Calculated properties

DFT (r2SCAN) gives Ni(B) in HfB2 in P6/mmm, #191 (remark: not checked against measurements; may not be converged with the cell's size) a dissolution energy of Ni with elemental bulk Ni and B as reference states of 1.80 eV.

RPBE on r2SCAN geometries predicts that Ge on Nb's site in Nb2N in P-31m (remark: not checked against measurements) has a dissolution energy of Ge with elemental bulk Ge and Nb as reference states of 2.82 eV.

PBEsol on rescaled r2SCAN geometries predicts that one C atom captured by the Si monovacancy in Pd2Si in P-62m, #189 (the lowest of the inequivalent Si sites, C next to 6 Pd, including the vacancy's formation, C taken from CH4 with release of H2, removed Si referred to the pure element) (remark: not checked against measurements) has a solution energy without ZPE correction of 5.83 eV and a solution energy with zero-point vibrational energy (ZPVE) evaluated at the r2SCAN level of 5.23 eV.

PBEsol on rescaled r2SCAN geometries predicts that B trapped at a vacancy of Si in CoSi in P213 (B next to 7 Co and 6 Si, including the vacancy's formation, B taken from B2H6 with release of H2, removed Si referred to the pure element) (remark: not checked against measurements) has a solution energy without ZPE correction of 1.79 eV and a solution energy with zero-point vibrational energy (ZPVE) evaluated at the r2SCAN level of 1.41 eV.

DFT (r2SCAN) predicts that Ga(Si) in RhSi in Pnma, #62 (remark: not checked against measurements) has a dissolution energy of Ga with elemental bulk Ga and Si as reference states of 0.62 eV.

optB86b-vdW on r2SCAN geometries gives Zr(Al) in Al2Au in Fm-3m, #225 (remark: not checked against measurements) a dissolution energy of Zr with elemental bulk Zr and Al as reference states of 0.68 eV.

DD-PBE0 on r2SCAN geometries predicts that a-SiO2 (1 OH : 6 Si) with a single Co interstitial (charge -1, Fermi level at mid-gap, mean over cells' lowest sites) (remark: not checked against measurements; the glass is a bond-switching model; an electronic state is unsure) has an E_sol (ref. free Co atom) of 1.48 eV.

PBEsol on r2SCAN geometries gives Re(Hf) in HfC in Fm-3m, #225 (rich limits set by the pure elements or spontaneous vacancies, ignoring other compounds) (remark: not checked against measurements) a heat of solution of bulk rhenium at the Hf-rich limit of 2.23 eV and a heat of solution of bulk rhenium at the C-rich limit of 1.01 eV.

PBEsol on r2SCAN geometries predicts that interstitial W in Ta5N6 in P63/mcm (remark: not checked against measurements) has a dissolution energy of W, referenced to bulk W of 3.23 eV.

PBEsol on r2SCAN geometries predicts that Be(i) in W2C in P-31m, #162 (remark: not checked against measurements) has a dissolution energy of Be, referenced to bulk Be of 1.66 eV.

PBEsol on r2SCAN geometries predicts that Na(Ta) in Ta2C in P-3m1, #164 (remark: not checked against measurements) has a dissolution energy of Na with elemental bulk Na and Ta as reference states of 4.84 eV.

r2SCAN+rVV10 on r2SCAN geometries gives an extra Au atom in amorphous Al2O3 (charge +2, Fermi level at mid-gap, mean over cells' lowest sites) (remark: not checked against measurements; a learned potential made the glass) an E_sol (ref. bulk Au) of 4.51 eV and an E_sol (ref. free Au atom) of 0.69 eV.